First-principles data

compound & space group & method & bulk modulus [GPa] \\
\hline
Ni$_{3}$(PO$_{4}$)$_{2}$ & Cmce, #64 & r2SCAN+U & 169 \\
SrGe2 & P-3m1 & r²SCAN & 52 \\